Calculated properties

Crystal  Space group  System  Functional  Remark  Result
the gas-phase reaction HfCp2Cl2 + NH3 → HfCpCl2(NH2) + CpH  -  -  ωB97M(2)//PBE0-D3(BJ)  not checked against measurements  reaction enthalpy ΔHr at T = 298 K 80.2 kJ/mol
O₆Pb₂TiZr  R3m  Na atom occupying a Pb lattice site (Na_Pb), Wyckoff 3a site, 9-fold coordinated by O, mean neighbour distance 2.77 Å  r²SCAN  this charge state isn't settled  nearest-neighbour Na–O distance, charge state +3 2.49 angstrom; off-center displacement of Na (charge state +3) 0.12 angstrom
α-cristobalite SiO₂ cut along the (101) plane and hydroxylated to 4.9 Q³ Si–OH groups per nm²  -  etch step (*O)3SiCl + Cl2(g) → (*O)2SiCl2 + *OCl (Cl2 breaking the Si-O back bond), simulation cell of 1.63 nm²  HSE06-D3(BJ)//r2SCAN+rVV10 with a ωB97M-V cluster correction  r2SCAN+rVV10 missed its lab check on barriers; a lower path may exist  activation barrier relative to the adsorbed reactants 3.44 eV; ΔETS vs. isolated reactants 3.09 eV; activation energy of the reverse reaction 0.97 eV; largest energy rise from any state to a later one on the reaction profile (overall barrier) 3.44 eV
Mo  Im-3m  freestanding 0.47-nm-thick (100)-oriented thin film, 3 monolayers  PBEsol on rescaled r2SCAN geometries  not checked against measurements  energy ΔE above the bulk crystalline phase (T = 0 K) 1.541 eV/atom; (E − E_bulk)/A at 0 K (A the nominal surface area) 3.78 J/m^2
w-AlN:B with B at 16.7% of cation sites  -  single-domain (0001) epitaxial film, -1% biaxial strain, alloy modeled by one Al₄₀B₈N₄₈ SQS  GGA-PBEsol  not checked against measurements  piezoelectric coefficient e31 -0.61 C/m²; piezoelectric coefficient e15 -0.32 C/m²; effective piezoelectric stress coefficient e31,f of a clamped film -0.92 C/m²
amorphous InGaZnO4 of low density (5.53 g/cm³)  -  O atom (bonded to 1 In and 2 Ga; 2.78 Å from the defect) at an O vacancy holding two H (charge 0; as two H on metals; the missing O was bonded to 3 In and 1 Ga; nearest metals Ga at 1.9 Å, In at 2.3 Å, In at 2.4 Å, In at 2.8 Å and In at 3.6 Å)  r²SCAN  not checked against measurements; a learned potential made the glass; includes a lasting rearrangement of the glass; with the core hole its sign may differ  initial-state oxygen 1s core-electron binding energy minus its mean value in the film without defects 0.45 eV; initial-state O 1s core-level binding energy shift relative to the same atom in the defect-free structure -0.15 eV
amorphous mixed oxide of indium, gallium and zinc in the atomic proportions 5:1:3  -  nearest metal to an H on metal at an O vacancy holding one H (charge +1)  LAK on r2SCAN geometries  such values missed their lab check, which had only other elements; a learned potential made the glass; some sites aren't minima in HSE06; some sites include a lasting rearrangement of the glass  ¹¹⁵In C_Q magnitude (mean of 6 In sites) 236 MHz; unsigned quadrupolar coupling C_Q of the ¹¹⁵In nucleus, lowest value among 6 sites where the species is In 162 MHz; largest ¹¹⁵In NMR quadrupolar coupling magnitude C_Q among 6 sites where the atom in question is indium 281 MHz; site-to-site variation in the absolute ¹¹⁵In quadrupole coupling constant C_Q (1σ, 6 indium sites) 47 MHz; size of the quadrupole coupling C_Q of ¹¹⁵In (mean over the 3 sites where it's bonded to 4 O and 1 H) 234 MHz; size of the quadrupole coupling C_Q of ¹¹⁵In (mean over the 3 sites where it's bonded to 5 O and 1 H) 238 MHz
Sc2Ir  Fd-3m  r2SCAN structure  PBEsol + Boltzmann transport with a constant mean free path  the same calculation in r2SCAN missed its lab check  low-field Hall coefficient R0 at T = 295 K -8.00 ×10⁻¹⁰ m³/C
MoO(OH)Br₂(ads) → MoOBr₂(ads) + OH(ads) on Si-terminated t-MoSi₂(112)  -  -  optB88-vdW//rev-vdW-DF2  the same calculation in rev-vdW-DF2 missed its lab check; the surface itself rearranges  reaction barrier measured from the adsorbed reactant 0.12 eV
perovskite SrTiO3 with 2 Y for Sr and 1 Sr vacancy in 4 formula units  -  lowest arrangement found, stress-free, space group Pm  r2SCAN+rVV10  not checked against measurements  mean bond distance around Y 2.383 angstrom; smallest nearest-neighbor distance around Y 2.279 angstrom; effective co-ordination number of yttrium 7.9; largest Y displacement magnitude u_max from ideal positions 0.38 angstrom; mean bond distance around Sr 2.602 angstrom; smallest nearest-neighbor distance around Sr 2.407 angstrom
Ir  Fm-3m  freestanding 1.16-nm-thick (100)-oriented thin film, 6 layers of atoms, upper face decorated with ordered nitrogen adatoms (6.7 nm⁻²), J ∥ [001], T = 300 K  r²SCAN  not checked against measurements; the adsorbed layer is unstable against desorbing as molecules  ballistic conductance per width G/W at -0.2 eV relative to the Fermi level 19.3 G₀/nm; ballistic conductance per width G/W at -0.1 eV relative to the Fermi level 18.4 G₀/nm; ballistic conductance per width G/W at +0.1 eV relative to the Fermi level 20.8 G₀/nm; ballistic conductance per width G/W at +0.2 eV relative to the Fermi level 20.8 G₀/nm
amorphous mixed oxide of indium, gallium and zinc in the atomic proportions 1:2:1  -  H atom (neighbours Zn at 1.68 Å (which has 4 O), In at 1.82 Å (5 O); nearest O at 2.45 and 2.65 Å) at an O vacancy holding one H (charge 0; as H on metal; the missing O was bonded to 1 In, 1 Ga and 1 Zn; nearest metals In at 2.0 Å, Zn at 2.1 Å, Ga at 2.5 Å, Ga at 3.2 Å and Zn at 3.5 Å)  r²SCAN  not checked against measurements; a learned potential made the glass; this form is never the stable one in HSE06  isotropic ¹H HFCC 7.3 MHz; principal ¹H hyperfine coupling constant of least magnitude 6.0 MHz; principal value of A(¹H) with the second-largest magnitude 6.7 MHz; principal hyperfine parameter Aii of ¹H (largest in magnitude) 9.2 MHz
H_i in a-In-Zn-O (In:Zn = 1:2)  -  structure 4, 156 atoms per cell, EF = EC, μ = ½E(H₂)  HSE06  a learned potential made the glass; not checked against measurements; includes a lasting rearrangement of the glass  formation energy of a hydroxyl with two nearby trapped electrons at the most stable site in charge state -1 0.36 eV
bare W(110)  -  reaction [C2H3O2]* + Mo(NtBu)2(NMe2)2 → NMe2* + [C2H3O2]Mo(NtBu)2(NMe2)* (Mo(NtBu)2(NMe2)2 = bis(tert-butylimido)bis(dimethylamido)molybdenum) at a full inhibitor layer of acetic acid (bound by AcOH → C2H3O2* + ½ H2; 7.4 per nm²), 1.48 nm² cell, gas at 10 Pa  transition-state theory on optB88-vdW//r2SCAN+rVV10  not checked against measurements; from a constrained structure, not a true saddle; with estimated vibrations  log10 of the forward rate constant from the adsorbed state (s⁻¹) at 250 °C -58.3
gas-phase dissociation WCl5(OEt) → WCl4(OEt) + Cl  -  -  B2GP-PLYP-D3(BJ)//ωB97X-D3(BJ)  not checked against measurements  ΔE_diss(0 K) 2.51 eV
gas-phase reaction Hf(MeCp)2(CH3)2 + Si(OH)(NH2)3 → Hf(OSi(NH2)3)(MeCp)(CH3)2 + MeCpH  -  second reactant: a molecular model of a silanol on nitride; surface modeled: silicon nitride; MeCpH: 1-methylcyclopentadiene  PBE0-D3(BJ)//ωB97X-D3(BJ)  not checked against measurements  enthalpy change of the reaction at 298 K -5.3 kJ/mol
gas-phase reaction AlH2Ph → AlH2 + Ph  -  -  a collision-limit estimate on CCSD(T)//PBE0-D3(BJ)  not checked against measurements  common logarithm of an upper bound on the high-pressure-limit rate constant in s⁻¹ at 200 °C -24.6; common logarithm of an upper bound on the high-pressure-limit rate constant in s⁻¹ at 300 °C -17.1; common logarithm of an upper bound on the high-pressure-limit rate constant in s⁻¹ at 400 °C -11.9
clean cobalt (0001) surface  -  ordered monolayer of the phosphonic acid C8H19O3P (R-PO(OH)2 → RPO3* + H2, R = octyl), coverage 3.17 molecules nm⁻², 1 per surface cell  rev-vdW-DF2  -  count of tail torsion angles in the gauche state 0 per cell; mean number of adsorbate–substrate bonds 4 per molecule; mean d(O_mol–Co_surf) 2.02 angstrom
a-TiO₂ with an OH site density of 4.1 sites/nm²  -  reaction O-H* + Hf(NMe2)4 → O-Hf(NMe2)3* + HNMe2 (Hf(NMe2)4 = tetrakis(dimethylamido)hafnium) at a full inhibitor layer of aniline (bound by aniline + OH* → C6H6N* + H2O; 2.7 per nm²), 1.46 nm² supercell, gas pressure 10 Pa  transition-state theory on HSE06-D3(BJ)//r2SCAN+rVV10  not checked against measurements; a surface atom is drawn up, over an unknown barrier; one patch of a glass that a learned potential made; with estimated vibrations  log₁₀ of the net reaction rate per surface site (s⁻¹) at 150 °C, side reactions ignored -1.0; log₁₀ of the net reaction rate per surface site (s⁻¹) at 250 °C, side reactions ignored 2.5; log₁₀ of the net reaction rate per surface site (s⁻¹) at 350 °C, side reactions ignored 2.6
N-covered Al(110) at a coverage of 17.8 N atoms/nm², starting from the clean surface  -  surface area of 0.90 nm² per cell  r2SCAN+rVV10  a rebuilt layer, which a real surface needn't reach  ⟨q_Bader⟩ before modification, lifted surface Al bonded to 3 added N 0.00 e; Bader charge after modification (mean), lifted surface Al bonded to 3 added N 2.45 e; Al–Al distance prior to modification, averaged over the intact back bonds of a lifted surface Al that ends up bound to 3 added N 2.787 angstrom; Al–Al distance following modification, averaged over the intact back bonds of a lifted surface Al carrying 3 added N 3.034 angstrom
perovskite modification of SrSnO₃  -  (001) epilayer, biaxial strain -3%, SG I4/mcm, pseudocubic a ≤ b, single domain, T = 0 K, const. strain  GGA-PBEsol  not checked against measurements; its symmetry isn't settled  cross-plane relative permittivity εr from the D–E chord between ±1 MV/cm 17.9; out-of-plane polarization change ΔP⊥ under an applied field of 1 MV/cm 1.50 μC cm⁻²; stored energy density U (E = 1 MV/cm, out of plane) 0.75 J/cm³
oxygen interstitial close to the amorphous Al₂O₃/amorphous InGa₃Zn₂O₈ interface  -  0.9 Å into the amorphous InGa3Zn2O8 from interface 2, bonded to 1 Al + 1 Ga + 1 O at charge +2, bonded to 1 Ga + 1 In + 1 Zn at charge -2  HSE06  one site in one model; a metastable level; the glass itself may hold the carrier; this method missed its lab check; includes rebonding  vertical trap level ET − EV(a-InGa₃Zn₂O₈) for charge +1 → 0 2.65 eV; relaxation energy after the vertical transition from charge +1 to 0 1.99 eV; ΔQ = (Σ mi ΔR_i²)^½ between charge states +1 and 0 12.6 amu^½ Å
aqueous Si–C hydrolysis by H2O in SiC or SiCO modeled as a Si(CH₂SiH₃)₂(OH)-CH₂SiH₃ cluster  -  neat H₂O, direct path not via an adduct, 3 added explicit H₂O  PBE0-D3(BJ)/SMD//B3LYP-D4  this method missed its lab check  Gibbs free energy barrier at 25 °C (largest rise from the reactants or any preceding minimum) 178.7 kJ/mol; log10(k_Eyring/s⁻¹) per bond at 25 °C in pure water -18.5
F atom loss from gaseous RhFCl to form RhCl  -  -  PBE0-D3(BJ)//ωB97X-D3(BJ)  not checked against measurements  ΔE_diss(0 K) 3.95 eV